Calculated properties

Compound; Space group; Case; Functional; Remark; Result
AuSbTe(110) slab; C2/c; 4.2 Å film; vdW-DF2; -; ionization potential 4.8 eV
B₂Ba₂MgS₆; C2/m; neutral boron vacancy, 33-atom cell, from the pure elements; PET-OMat-S (machine-learned potential); -; formation energy 2.6 eV
YSc2Zn; P4/mmm; Ga substituting for Zn, 1 in 8; HSE06; -; density of states within about 0.4 eV of the Fermi level 0.841 states/eV per atom
lead ferrotantalate (Pb₂FeTaO₆); Amm2; neutral lead vacancy, 30-atom cell, from the pure elements; r2SCAN; not the ground state; formation energy 3.2 eV
AlNi₄(001) slab; Imma; 11.9 Å film; EAM (force field); -; surface energy 1.9 J/m²
Nb₂Se₃; P3m1; isolated sheet, 2 layers; rVV10; doubtful; work function 5.3 eV
LaFeSi2; R-3m; (11-20) surface, 3.9 Å film; v2-sregTM; -; net magnetic moment 0.7 μB per atom
tungsten diphosphide (WP₂); Cmc2₁; substitutional strontium impurity at the tungsten site, 1 in 12; r2SCAN+SOC; doubtful: it includes the strain energy of another functional's geometry; substitution energy 3.0 eV
FeSi2; Cmce; Cu substituting for Si (site 1 of 2), 1 in 16; r2SCAN+rVV10; -; "net spin moment of the cell 3 μB; largest spin moment on one atom 1.497 μB"
lithium manganese(II) phosphate (LiMnPO₄); Cmcm; substitutional copper impurity at the manganese site, 1 in 4; r2SCAN; "not the ground state; doubtful: the moment doesn't fit the electron count, so bands are partly filled on this k-mesh"; "net spin moment of the cell 15.24 μB; largest spin moment on one atom 4.480 μB"
FeRbSe₂; C2/c; neutral iron vacancy, 32-atom cell, from the pure elements; MACE-MPA-0 (machine-learned potential); -; formation energy 1.3 eV
CaGa₂N₄Si; I4̄2m; neutral nitrogen interstitial, 32-atom cell; HSE06; -; largest shift of a host atom 0.654 Å
AsMnSe₄; -; isolated sheet; PBEsol; -; "lattice constant a 3.496 Å; lattice constant b 6.233 Å; height between the outermost atoms 2.920 Å"
Au₅Ta; C2/m; -; PBEsol; -; volume 17 Å³ per atom
Cr₁₂Fe₂Ru; I4/m; -; r2SCAN; -; "density of states within about 0.4 eV of the Fermi level 0.870 states/eV per atom; spin polarisation near the Fermi level 12.03 %; largest spin moment on one atom 2.533 μB; energy of mixing from Cr4Ru and Cr4Fe in the I4/m structure -4.557 meV/atom"
sodium hexachlorozirconate(IV) (Na₂ZrCl₆); R3̄; isolated sheet, 3 layers; r2SCAN+D3(BJ); -; ionization potential 8.4 eV